With HSE06, we obtain for cubic Cu$_{2}$MgO$_{4}$ (Fd$\bar{3}$m) a computed least direct gap of 2.47 eV.
With HSE06, we obtain for monoclinic K$_{2}$SrUSe$_{4}$ (P2/m) a computed least direct gap of 2.62 eV.
With HSE06, we obtain for triclinic BaPuO$_{4}$(OH)·H$_{2}$O (P$\bar{1}$) a computed least direct gap of 3.60 eV.
With HSE06, we obtain for monoclinic Ga$_{2}$V$_{2}$O$_{7}$ (C2/c) a computed least direct gap of 2.46 eV.
Calculations on RbKNaH3 (P21/m) with HSE06 yield a computed least direct gap of 4.27 eV and a computed band gap with spin-orbit coupling of 4.10 eV.
Calculations on triclinic C$_{20}$H$_{13}$N$_{3}$S (P$\bar{1}$) with r2SCAN+rVV10 yield a computed least direct gap of 2.55 eV.
With HSE06, we obtain for orthorhombic Sr$_{4}$NiTaO$_{8}$ (Cmmm) a computed least direct gap of 2.16 eV and a computed band gap with spin-orbit coupling of 1.78 eV.
With HSE06, we obtain for cubic Sr$_{2}$PtHfO$_{6}$ (Fm$\bar{3}$m) a computed least direct gap of 3.74 eV, a computed band gap with spin-orbit coupling of 3.63 eV and a computed least direct gap with spin-orbit coupling of 3.65 eV.
With r2SCAN, we obtain for orthorhombic Dy$_{3}$NSe$_{3}$ (Pnma) (remark: 4f levels left out) a computed least direct gap of 1.54 eV.
Calculations on cubic Mn$_{3}$Al$_{2}$Si$_{3}$O$_{12}$ (Ia$\bar{3}$d) with HSE06 yield a computed least direct gap of 5.44 eV.
With HSE06, we obtain for triclinic Ca(HSeO$_{3}$)$_{2}$·H$_{2}$O (P$\bar{1}$) a computed least direct gap of 5.92 eV and a computed band gap with spin-orbit coupling of 5.85 eV.
With HSE06, we obtain for α-Na$_{2}$CuP$_{2}$O$_{7}$ a computed least direct gap of 4.44 eV.
Calculations on triclinic C$_{14}$H$_{16}$O$_{5}$ (P$\bar{1}$) with HSE06 yield a computed least direct gap of 4.45 eV and a computed band gap with spin-orbit coupling of 4.44 eV.
Calculations on monoclinic KAgZnCl$_{5}$ (C2/c) with HSE06 yield a computed least direct gap of 1.26 eV.
With HSE06, we obtain for Na4ReO5 (P-1) a computed least direct gap of 1.71 eV.
Calculations on tetragonal Sr$_{2}$MnNbO$_{6}$ (I4/mmm) with HSE06 yield a computed least direct gap of 2.74 eV.
With HSE06, we obtain for KLiPuBr6 (P-31c) a computed least direct gap of 2.27 eV.
Calculations on SrMg2As2 (P-3m1) with GW (G0W0 from r2SCAN) yield a computed least direct gap of 2.76 eV, a quasiparticle weight at valence top of 0.77, a quasiparticle weight at conduction bottom of 0.79, a computed band gap with spin-orbit coupling of 2.32 eV and a computed least direct gap with spin-orbit coupling of 2.67 eV.
As measured, SnS (Pnma) has a smallest direct gap of 1.3 eV (orthorhombic) and a band gap of 1.09 eV (orthorhombic, 300 K). Calculations on orthorhombic SnS (Pnma) with HSE06 yield a computed least direct gap of 1.48 eV, a computed band gap with spin-orbit coupling of 1.16 eV and a computed least direct gap with spin-orbit coupling of 1.46 eV.
With HSE06, we obtain for scheelite LuNbO$_{4}$ (I4$_{1}$/a) a computed least direct gap of 5.45 eV and a computed band gap with spin-orbit coupling of 5.32 eV.
Calculations on Pr2Fe2O3Se2 (I4/mmm) with HSE06 (remark: 4f levels left out) yield a computed least direct gap of 3.01 eV.
With GW (G0W0 from r2SCAN), we obtain for monoclinic Mg$_{4}$MnS$_{5}$ (C2/m) a computed least direct gap of 4.08 eV, a computed band gap with spin-orbit coupling of 3.96 eV, a quasiparticle weight at valence top of 0.76 and a quasiparticle weight at conduction bottom of 0.81.
With HSE06, we obtain for rhombohedral TlAg$_{2}$RhF$_{6}$ (R$\bar{3}$) a computed least direct gap of 3.87 eV, a computed band gap with spin-orbit coupling of 3.42 eV and a computed least direct gap with spin-orbit coupling of 3.78 eV.
With HSE06, we obtain for trigonal TlBiCr$_{2}$O$_{8}$ (P$\bar{3}$) a computed least direct gap of 3.26 eV, a computed band gap with spin-orbit coupling of 2.89 eV and a computed least direct gap with spin-orbit coupling of 3.10 eV.